With TASK, we obtain for the C interstitial near the SiO₂/4H-SiC(11̄00) interface (1.1 Å into the amorphous SiO2 from interface 1, bonded to 1 C + 1 O at charge +2, bonded to 1 O + 2 Si at charge -2) (remark: one site in one model; one charge is only metastable; includes a wider rearrangement of the stack; the defect moves or rebonds away from this site; the same calculation in HSE06 missed its lab check) a transition level above valence band of 4H-SiC (-1/-2) of 3.07 eV.